When diyttrium tritelluride (Fddd) is calculated with r²SCAN, the bulk modulus is 33 GPa.
We ran r²SCAN on TcAl6InAg8F32 (P-1) (remark: the magnetic order is undecided) and found that its magnetic moment is 0.0 μB/atom.